DFT results

| Compound | Space group | Method | Electron band mass [m0] |
|---|---|---|---|
| Pb2TiSnO6 | Pmm2 | mBJ | 0.66 |